DFT results

Task: estimate the AM05 result for monoclinic ZrMnIn<sub>3</sub> [P2/m, monoclinic] (remark: not the ground state; doubtful: it includes the strain energy of another functional's geometry).
Answer: enthalpy of mixing ΔH<sub>mix</sub> from the P4/m end members Mn<sub>2</sub>In<sub>3</sub> and Zr<sub>2</sub>In<sub>3</sub> -1.763 meV atom⁻¹